With GGA-PBEsol, we obtain for tetragonal RuFe3CaSrSi4 (P4/nmm) a density of 5.30 g/cm³, an energy above competing phases of 79 meV/atom and a states at Fermi level of 0.66 per eV per atom.
With r2SCAN+rVV10, we obtain for orthorhombic NbScOSe3 (Pnma) a density of 4.81 g/cm³, an energy above competing phases of 161 meV/atom, a cohesive energy of 5.38 eV/atom and a states at Fermi level of 0.14 per eV per atom.
With r2SCAN+rVV10, we obtain for trigonal selenium monoxide (P3_121) a density of 3.65 g/cm³, an energy above competing phases of 155 meV/atom and a cohesive energy of 3.19 eV/atom.
With r2SCAN+rVV10, we obtain for orthorhombic GaP3N6 (P2_12_12_1) a density of 3.74 g/cm³, an energy above competing phases of -65 meV/atom and a cohesive energy of 4.82 eV/atom.
Calculations on monoclinic Au5BO4 (C2) with r2SCAN meta-GGA yield a density of 12.13 g/cm³, an energy above competing phases of 75 meV/atom, a cohesive energy of 4.09 eV/atom and a states at Fermi level of 0.15 per eV per atom.
Calculations on orthorhombic GaCu2O4 (Imma) with r2SCAN+U yield a density of 6.11 g/cm³ and an energy above competing phases of 77 meV/atom.
Calculations on orthorhombic Al6In5ScO18 (Pmc2_1) with r2SCAN meta-GGA yield a density of 6.10 g/cm³, an energy above competing phases of 41 meV/atom and a cohesive energy of 5.66 eV/atom.
Calculations on orthorhombic PNTe (Cmce) with r2SCAN+rVV10 yield a density of 4.50 g/cm³, an energy above competing phases of 230 meV/atom, a cohesive energy of 3.63 eV/atom and a states at Fermi level of 0.03 per eV per atom.
Calculations on CaNi3Se4 (P-6m2) with r2SCAN meta-GGA yield a density of 6.02 g/cm³, an energy above competing phases of 61 meV/atom, a cohesive energy of 4.05 eV/atom and a states at Fermi level of 0.04 per eV per atom.
With r2SCAN meta-GGA, we obtain for ZrWN2 (C2/m) a density of 11.36 g/cm³, a cohesive energy of 6.99 eV/atom and a states at Fermi level of 0.36 per eV per atom.
Calculations on rhombohedral Al2C (R-3m) with r2SCAN meta-GGA yield a density of 2.76 g/cm³, an energy above competing phases of 143 meV/atom, a cohesive energy of 4.96 eV/atom and a states at Fermi level of 0.16 per eV per atom.
Calculations on orthorhombic NiScAs (Pnma) with r2SCAN+rVV10 yield a density of 6.59 g/cm³, a cohesive energy of 5.17 eV/atom and a states at Fermi level of 0.049 per eV per atom.
With r2SCAN meta-GGA, we obtain for Co5SiB2 (I4/mcm) a density of 7.74 g/cm³, an energy above competing phases of 17 meV/atom, a cohesive energy of 5.34 eV/atom and a states at Fermi level of 0.35 per eV per atom.
With r2SCAN meta-GGA, we obtain for TiAu6 (C2/m) a density of 16.90 g/cm³, an energy above competing phases of 57 meV/atom, a cohesive energy of 3.76 eV/atom and a states at Fermi level of 0.47 per eV per atom.
With r2SCAN meta-GGA, we obtain for rhombohedral Sc2Si (R-3) a density of 3.21 g/cm³, an energy above competing phases of 17 meV/atom, a cohesive energy of 4.94 eV/atom and a states at Fermi level of 0.61 per eV per atom.
Calculations on monoclinic ZrGaBiO5 (Cc) with r2SCAN+rVV10 yield a density of 6.82 g/cm³, an energy above competing phases of 71 meV/atom and a cohesive energy of 5.68 eV/atom.
With r2SCAN meta-GGA, we obtain for monoclinic AlMn2Nb2 (C2/m) a density of 6.99 g/cm³, an energy above competing phases of 5 meV/atom, a cohesive energy of 4.80 eV/atom and a states at Fermi level of 0.63 per eV per atom.
With r2SCAN meta-GGA, we obtain for triclinic PtLa2O5 (P-1) a density of 7.53 g/cm³, an energy above competing phases of 83 meV/atom and a cohesive energy of 6.01 eV/atom.
Calculations on triclinic Ga3AgY4 (P-1) with r2SCAN meta-GGA yield a density of 5.78 g/cm³, an energy above competing phases of 26 meV/atom, a cohesive energy of 4.11 eV/atom and a states at Fermi level of 0.57 per eV per atom.
Calculations on rhombohedral Be4BC2 (R-3m) with r2SCAN meta-GGA yield a density of 2.54 g/cm³, an energy above competing phases of 169 meV/atom and a cohesive energy of 5.33 eV/atom.
With r2SCAN meta-GGA, we obtain for monoclinic Y4B (P2_1/m) a density of 4.40 g/cm³, an energy above competing phases of 24 meV/atom, a cohesive energy of 4.70 eV/atom and a states at Fermi level of 0.77 per eV per atom.
Calculations on orthorhombic MgBa2Te3 (Pnma) with r2SCAN meta-GGA yield a density of 4.97 g/cm³ and a cohesive energy of 3.86 eV/atom.
With r2SCAN meta-GGA, we obtain for orthorhombic AlCoNa2O4 (Imma) a density of 4.45 g/cm³, an energy above competing phases of 78 meV/atom and a cohesive energy of 4.85 eV/atom.
Calculations on monoclinic Si3B10C (Cm) with r2SCAN meta-GGA yield a density of 2.52 g/cm³, an energy above competing phases of 109 meV/atom and a cohesive energy of 5.93 eV/atom.